{"compound": "amorphous InGaZnO4 of low density (5.53 g/cm³)", "system": "O atom (bonded to 1 In, 1 Ga and 2 Zn; 2.99 Å from the defect) at interstitial H (charge -1; as a hydroxyl; nearest metals Zn at 2.5 Å, Zn at 2.5 Å, Zn at 2.7 Å, Zn at 3.2 Å and Zn at 3.6 Å)", "method": "r2SCAN", "remark": "such values missed their lab check; a learned potential made the glass; it may ionize in a larger cell; metals trap two of the electrons, and in HSE06 such forms are almost never as stable as charge +1; includes a lasting rearrangement of the glass", "quadrupole coupling C_Q of ¹⁷O [MHz]": -2.61, "field-gradient asymmetry η": 0.82}